Calculated properties

According to r2SCAN+rVV10 with HSE06 band edges, Pnma Mg2SiO4(100) on P4/nmm BaHBr(001) has a valence-band edge of the film above that of the substrate of -1.21 eV and a conduction-band edge of the film above that of the substrate of 1.49 eV. According to r2SCAN+rVV10 with HSE06 band edges, P63/mmc InGaO3(11-20) on F-43m GaAs(110) has a valence-band edge of the film above that of the substrate of -2.95 eV and a conduction-band edge of the film above that of the substrate of -0.96 eV. According to r2SCAN+rVV10 with HSE06 band edges, a NdN(100) (Fm-3m)/Si3Ge(110) (P-4m2) [diamond structure (100)] heterostructure (remark: 4f levels left out) has a valence-band edge of the film above that of the substrate of -0.04 eV and a conduction-band edge of the film above that of the substrate of -0.37 eV. At the r2SCAN+rVV10 with HSE06 band edges level, a BaNb2O6(010) (C2221)/Cu2GeS3(010) (Cc) heterostructure shows a valence-band edge of the film above that of the substrate of -3.38 eV and a conduction-band edge of the film above that of the substrate of -0.27 eV.